First-principles data

Compound & Symmetry & System & Functional & Remark & Result \\
\hline
amorphous In-Ga-Zn-O (In:Ga:Zn = 10:1:1) & - & O atom (bonded to 3 In and 1 Zn; 3.01 Å from the defect) at an O vacancy holding one H (charge -1; as H on metal; the missing O was bonded to 2 In and 1 Ga; nearest metals In at 1.6 Å, In at 2.1 Å, Ga at 2.4 Å, Zn at 3.6 Å and In at 3.9 Å) & HSE06 on r2SCAN geometries & such values missed their lab check; a learned potential made the glass; it may ionize in a larger cell; metals trap two of the electrons, and in HSE06 such forms are almost never as stable as charge +1 & ¹⁷O quadrupolar coupling constant C_Q 2.18 MHz \\
amorphous In-Zn oxide (In:Zn = 2:1) & - & O atom (bonded to 3 In and 1 Zn; 3.96 Å from the defect) at interstitial H (charge -1; as a hydroxyl; nearest metals Zn at 2.4 Å, Zn at 2.5 Å, In at 2.7 Å, In at 2.8 Å and In at 3.0 Å) & LAK on r2SCAN geometries & such values missed their lab check; a learned potential made the glass; metals trap two of the electrons, and in HSE06 such forms are almost never as stable as charge +1; includes a lasting rearrangement of the glass; the sign means little, as η is near 1 & ¹⁷O quadrupolar coupling constant C_Q -3.26 MHz \\
aqueous reaction of water with the SiO2 model cluster Si(OSiH3)F2-OSiH3 that breaks the Si–O bond & - & 2 further explicit waters, in pure water, associative path & LC-ωPBE-D3(BJ)/SMD//B3LYP-D4 & this method missed its lab check; the change with temperature is unreliable & log10 k (Eyring, per bond, k in s⁻¹, 80 °C, pure water) 2.4; log10 k (Eyring, per bond, k in s⁻¹, 160 °C, pure water) 2.5 \\
α-cristobalite SiO2(101) with 4.9 single silanols per nm² & - & band of the Si-O stretch of OH bonded to Si (mixed with the bend of OH bonded to Si; motion of the slab's own bonds; the higher in wavenumber of 2 such; 2 modes per cell) at the reacting site before the step O-H* + Hf(MeCp)2Me(OMe) → O-Hf(MeCp)2Me* + MeOH, 1.6 nm² cell & DFT (PBEsol) & not checked against measurements & I_IR per cell (E ⊥ surface) 12 km/mol \\
short-circuited TiN(111)/HfO2(001)/TiN(111) capacitor with a polar Pca2_1 film and Ti-terminated electrodes & - & 8 cation planes thick, rock-salt TiN strained to fit the film, abrupt single-domain model, polarization counted from cubic fluorite, with 1/2 O added and 1/2 H added for each outermost cation at its top interface, polarized toward the top interface & RPBE on r2SCAN+rVV10 geometries & not checked against measurements; includes any change in the interface's reconstruction & reaction energy for hydroxylating the stoichiometric interface from O2 and H2 at 0 K, uncorrected -5.32 eV per OH added \\
bare AlN(10-10) & - & ordered monolayer of the amine C8H19N (R-NH2 → RNH2*, R = octyl), 3.24 molecules per nm², 1 per cell & rev-vdW-DF2 & protons moved, so the layer isn't quite the equation's product & n(gauche) for the tail bonds 0 per cell; ⟨N_bonds⟩ (molecule–surface) 1 per molecule; N(molecule)–Al(surface) bond length 1.83 Å \\
the gas-phase ligand exchange SiH(CH2CH3)2(CH3) + Zn(C2H5)2 → SiH(CH2CH3)3 + Zn(C2H5)(CH3) & - & - & transition-state theory with Eckart tunneling on ωB97M-V//ωB97X-D3(BJ) & not checked against measurements & log10 of the high-pressure-limit rate constant (cm³ molecule⁻¹ s⁻¹) at 100 °C -42.6; log10 of the high-pressure-limit rate constant (cm³ molecule⁻¹ s⁻¹) at 200 °C -37.1; log10 of the high-pressure-limit rate constant (cm³ molecule⁻¹ s⁻¹) at 300 °C -33.6; log10 of the high-pressure-limit rate constant (cm³ molecule⁻¹ s⁻¹) at 400 °C -31.1 \\
Mo & Im-3m & Br adatom on the (110) surface, unreconstructed, with the step along [1-11], on the vicinal (5 4 -1) surface with terraces 11.5 Å wide, one Br per 8.1 Å of step, with Br at the step, bonded to 2 Mo of the step's edge & RPBE on rescaled PBEsol geometries & not checked against measurements & ΔE vs. lowest-energy terrace site -0.36 eV \\
cleavage of hydrogen from surface-bound NH2, with NH and H both staying adsorbed, on Ni2Al3(10-11) terminated by aluminum & - & - & harmonic transition-state theory on r2SCAN+rVV10//rev-vdW-DF2 & the same calculation in rev-vdW-DF2 missed its lab check on barriers & log10 of the forward rate constant in s⁻¹ at 200 °C -2.2; log10 of the forward rate constant in s⁻¹ at 300 °C 0.5; log10 of the forward rate constant in s⁻¹ at 400 °C 2.5; log10 of the reverse rate constant in s⁻¹ at 300 °C, per site at unit coverages -1.5 \\
SnO2 glass & - & over 5 cells of 105 atoms & r2SCAN+rVV10 & a learned potential made the glass & density 6.69 g/cm³ \\
m-ZrO2 & - & Nb substitutional on Zr adjacent to a Si substitutional on Zr, charge 0, spin 1/2, about C1 symmetry, nucleus: Zr with 7 O at 2.03 to 2.36 Å, 3.5 Å from the atom with the most spin & PBEsol on HSE06 geometries & hardly checked against measurements for such a metal; the isotropic part lacks core polarization & b(⁹¹Zr) (axial hf coupling, A∥ = a + 2b) -0.60 MHz \\
interstitial hydrogen in amorphous indium tin oxide (In:Sn = 1:1) & - & - & HISS & a learned potential made the glass; not checked against measurements; leaves out levels buried in the valence band; some of its traps are shallow in r2SCAN, and may ionise in a larger cell & σ(ε_KS) of the filled defect level over sites, charge -1, OH group with two trapped electrons nearby 0.40 eV \\
magnesium and hafnium co-doped zinc blende Al0.75Sc0.25N, 8.33 at.% Mg and 8.33 at.% Hf on the cation sublattice & - & stress-free, one quasi-random Al28Sc12Hf4Mg4N48 cell & HSE06 on r2SCAN+rVV10 geometries & not checked against measurements & valence band edge relative to the wurtzite VBM, with levels aligned at the anions -0.03 eV; CBM offset from the wurtzite phase with alignment at the anions -0.34 eV \\
clean GaAs(001) with the c(4×4)β reconstruction & - & reaction Bi(CH3)3(g) → Bi(CH3)2* + CH3* (dissociative adsorption) at the two atoms of one dimer (bare As and bare As), the dimer is the middle one of its block, 1.28 nm² cell & transition-state theory on r2SCAN+rVV10 & this method missed its lab check on barriers & lg(r/s⁻¹) per free surface site, gas → TS, 1 Torr, 400 °C -9.5; lg(r/s⁻¹) per free surface site, gas → TS, 1 Torr, 550 °C -7.3; lg(r/s⁻¹) per free surface site, gas → TS, 1 Torr, 700 °C -5.8; log10[k(400 °C)/s⁻¹], starting from the adsorbed state -1.0; log10[k(550 °C)/s⁻¹], starting from the adsorbed state 1.6; log10[k(700 °C)/s⁻¹], starting from the adsorbed state 3.4 \\
amorphous indium-gallium oxide (1:5 In:Ga) & - & O atom (bonded to 3 Ga; 3.88 Å from the defect) at an O vacancy (charge 0; the missing O was bonded to 3 Ga; nearest metals Ga at 1.4 Å, Ga at 1.7 Å, Ga at 2.8 Å, Ga at 3.1 Å and Ga at 3.3 Å) & LAK on r2SCAN geometries & such values missed their lab check; a learned potential made the glass; includes a lasting rearrangement of the glass & ¹⁷O quadrupolar coupling constant C_Q 5.80 MHz \\
Mg+W co-substituted Hf0.5Zr0.5O2 with the tetragonal P42/nmc structure (cation-site fractions: 3.12% Mg, 3.12% W) & - & stress-free, one quasi-random Hf15Zr15MgWO64 cell & DFT-LDA & the same calculation in r2SCAN+rVV10 missed its lab check & energy above the polar orthorhombic phase (Pca2_1) 31.0 meV per formula unit \\
zircon-type ZrSiO4 & - & P substitutional on Si adjacent to an Y substitutional on Zr, charge 0, atom: Y with 8 O at 2.22 to 2.44 Å, part of the defect & r2SCAN ΔSCF & such values missed their lab check, which had only other elements & Y 3d core-level shift with respect to Y_Zr in the -1 charge state 0.45 eV; initial-state contribution to the Y 3d core-level shift relative to substitutional Y on the Zr site in charge state -1 0.43 eV; final-state component of the Y 3d CLS (vs. Y_Zr with q = -1) 0.02 eV \\
Ge–Si bond cleavage in GeH2F-SiH3 (a cluster model of SiGe) by HF2⁻ in aqueous solution & - & 3 further explicit waters, etchant at 1 mol/L, associative path & ωB97M-V/SMD//B3LYP-D4 & this method missed its lab check; rough, as its top isn't a saddle; ωB97M-V's barriers for Ge and SiGe are far above those from measured etch rates & in vacuo electronic energy contribution to the free energy of activation at 25 °C 46.5 kJ mol⁻¹; implicit solvation term in ΔG‡ (25 °C) 58.5 kJ mol⁻¹; contribution of the zero-point energy change to the free energy of activation at 25 °C -1.4 kJ mol⁻¹; thermal contribution to the activation enthalpy (excluding zero-point energy) at 25 °C 2.7 kJ mol⁻¹; entropic contribution (−TΔS‡) to the Gibbs free energy of activation at 25 °C 43.9 kJ mol⁻¹ \\
bare Cu(100) & - & ordered monolayer of the sulfonic acid C10H5F17O3S (R-SO3H → RSO3* + ½ H2, R = 1H,1H,2H,2H-perfluorodecyl), 2.63 molecules per nm², 1 per cell & BEEF-vdW on rev-vdW-DF2 geometries & this kind of calculation missed its lab check; such changes were mostly too negative & change in work function after coating (Δφ) 0.25 eV \\
Al(111) clean surface & - & reaction GaMe3 → GaMe2* + Me* (dissociative adsorption), 1.10 nm² cell & rev-vdW-DF2//r2SCAN+rVV10 & not checked against measurements & E_ads before reaction (negative = bound) -0.55 eV; E(product) − E(separated reactants) -0.69 eV \\
Si–O bond cleavage in Si(OSiH3)3-OH (a cluster model of SiO2) by NH2O⁻ in aqueous solution & - & 3 further explicit waters, etchant at 1 mol/L, associative path & LC-ωPBE-D3(BJ)/SMD//B3LYP-D4 & this method missed its lab check; the change with temperature is unreliable & log10 of the Eyring rate constant per bond (s⁻¹) at 80 °C and 1 M etchant -1.0 \\
m-HfO2 & - & In substitutional on Hf adjacent to a Ti substitutional on Hf, charge 0, spin 1/2, about C1 symmetry, nucleus: Hf with 7 O at 2.04 to 2.21 Å, 2.21 Å from the atom with the most spin & r2SCAN on HSE06 geometries & hardly checked against measurements for such a metal; a lower, rearranged state exists; the isotropic part lacks core polarization & A_iso(¹⁷⁷Hf) -15.3 MHz; ¹⁷⁷Hf dipolar HFC A_dip (A∥ = A_iso + 2A_dip) -0.57 MHz \\
Au-Al compound AuAl & P2_1/m & rearranged defect that replaces one Au with N, cell with β = 92° & PBEsol + defect scattering theory & not checked against measurements; less reliable, as a host atom has left its site & orientationally averaged specific residual resistivity (dilute limit) 25.3 μΩ cm per at.% \\
initially bare Ge(100), with buckled dimers (p(2×2)), then modified (added Cl: 12.5 per nm²) & - & recoil ejection of Cl from the surface, kick along the outward normal to the Cl atom, which has 1 Cl-Ge bond to the surface and is outermost, 1.28 nm² cell at 0 K & r2SCAN molecular dynamics & this method missed its lab check on differences between elements' cohesive energies; from the kinematics of one elastic head-on hit from behind, so not a sputtering threshold & lowest helium-ion bombardment energy capable of producing the threshold recoil 12.5 eV; lowest neon-ion bombardment energy capable of producing the threshold recoil 4.92 eV; lowest argon-ion bombardment energy capable of producing the threshold recoil 4.57 eV; lowest krypton-ion bombardment energy capable of producing the threshold recoil 5.44 eV; lowest xenon-ion bombardment energy capable of producing the threshold recoil 6.79 eV; minimum incident electron energy to transfer the threshold recoil energy 68.9 keV \\
bilayer of MoSiGeN4 (N-Si-N-Mo-N-Ge-N from the bottom) on WSi2N4 with its upper layer shifted 1/6 of the cell's long diagonal from AbBcBbA AbBcBbA stacking & - & sites lettered from the bottom, anions in capitals, strained to a common lattice, AbBcBbA BcCaCcB is at 1/3 & r2SCAN+rVV10 & not checked against measurements & relative stacking energy (reference: AbBcBbA BcCaCcB) 40.18 meV per unit cell; distance from the top atomic plane of the lower layer to the bottom atomic plane of the upper layer 3.261 Å; ΔV (top vacuum − bottom vacuum) -552.3 mV \\
Ni3Si & Pm-3m & Al migration by the vacancy mechanism, on Ni's site, paired with a vacancy of Ni & r2SCAN meta-GGA & not checked against measurements & impurity–vacancy binding energy (positive if attractive) 0.10 eV \\
amorphous In-Ga-Zn-O (In:Ga:Zn = 5:1:6) & - & In atom (with a share of the trapped electrons; neighbours O at 2.06, 2.17, 2.35 and 2.48 Å; nearest metal In at 2.73 Å; 4.89 Å from the defect) at interstitial H (charge -1; as a hydroxyl; nearest metals Zn at 2.6 Å, In at 2.7 Å, Ga at 2.8 Å, Zn at 2.8 Å and In at 2.8 Å) & HSE06 on r2SCAN geometries & such values missed their lab check, which had only other elements; a learned potential made the glass; it may ionize in a larger cell; metals trap two of the electrons, and in HSE06 such forms are almost never as stable as charge +1 & ¹¹⁵In NMR quadrupolar coupling parameter C_Q -409 MHz; EFG tensor asymmetry 0.70 \\
heavily chlorine-doped InAs (F-43m, 1.1×10²¹ dopant atoms/cm³ on 6.25% of the arsenic sites) & - & periodic array of neutral dopants, at the undoped r2SCAN+rVV10 lattice, site symmetry mm2, no spin-orbit coupling & HSE06 on r2SCAN geometries & not checked against measurements & calculated energy gap of the pure host crystal 0.377 eV \\
Mn diffusion along the coincidence interface of Cu(111) with Mo(110) & - & matched at 10:8 surface cells, rotated by 5.3°, Mo strained by 0.3% and -1.7% & DFT (PBEsol) & the same calculation in r2SCAN missed its lab check; an idealized interface & ΔE_seg (reference: most stable solute site in bulk Cu, negative = segregation favored) -0.24 eV \\
amorphous Ga-Zn oxide (Ga:Zn = 1:1) & - & O atom (bonded to 2 Ga and 1 Zn at 1.84 to 2.03 Å), defect-free, quenched sample 4 & HSE06 on r2SCAN geometries & such values missed their lab check; a learned potential made the glass & ¹⁷O quadrupolar coupling constant C_Q 3.83 MHz \\
reaction AlCpI2* → AlI2* + (Cp)* on Al/Rh-terminated RhAl(110) & - & - & RPBE//rev-vdW-DF2 & an adsorbate's ring lies on the surface, and has nearly left its metal; the barrier may be far too high, as the path may not begin at the reactant's lowest pose; only an estimate, as no saddle converged & activation energy from the adsorbed reactant 0.28 eV \\
amorphous In-Ga-Zn-O (In:Ga:Zn = 2:1:3) & - & O atom (neighbours Zn at 1.92 Å (which has 4 O), Ga at 2.07 Å (5 O), Zn at 2.24 Å (5 O), In at 2.30 Å (5 O), In at 2.34 Å (5 O); 2.88 Å from the defect) at an O vacancy (charge +2; the missing O was bonded to 3 In and 1 Zn; nearest metals In at 2.3 Å, In at 2.3 Å, In at 2.4 Å, Zn at 2.8 Å and Zn at 3.3 Å) & r2SCAN meta-GGA & such values missed their lab check; a learned potential made the glass & ¹⁷O quadrupolar coupling constant C_Q -1.02 MHz; EFG tensor asymmetry 0.69 \\